Q: What does r2SCAN give for a N-for-O substitution neighboring a native Zn interstitial in zinc oxide (ZnO) (charge +1) (remark: such values missed their lab check, which had only other elements)?
A: The Zn 2p binding energy shift relative to defect-free bulk in the initial-state approximation (single atom 1.0 Å from the defect centre) is 1.74 eV, the Zn 2p binding energy shift relative to defect-free bulk in the initial-state approximation (single atom 1.9 Å from the defect centre) is 1.42 eV, the Zn 2p binding energy shift relative to defect-free bulk in the initial-state approximation (single atom 2.0 Å from the defect centre) is 0.90 eV, the Zn 2p binding energy shift relative to defect-free bulk in the initial-state approximation (single atom 2.6 Å from the defect centre) is 0.28 eV, the initial-state Zn 2p ΔBE referenced to the defect-free host (1 atom, distance to defect center 2.9 Å, algebraic minimum over 2 nonequivalent sites at that distance) is 0.64 eV and the initial-state ΔEB(Zn 2p) w.r.t. perfect crystal (one atom at r = 2.9 Å from defect center, higher-valued of 2 site types at this r) is 0.71 eV.

Task: estimate the r2SCAN result for a Mg-for-Zn substitution neighboring a Zn-on-Ga antisite in indium gallium zinc oxide (InGaZnO4) (P2/m) (Ga and Zn ordered in rows, charge -1) (remark: such values missed their lab check, which had only other elements).
Answer: Zn 2p binding energy shift relative to defect-free bulk in the initial-state approximation (single atom 4.4 Å from the defect centre) -0.25 eV